DFT results

TiV<sub>2</sub>S<sub>4</sub>Se<sub>2</sub> (No. 164); LDA (VWN); density of states within about 0.2 eV of the Fermi level 0.527 states/eV per atom; spin polarisation near the Fermi level 6.88 %; largest spin moment on one atom 0.626 μB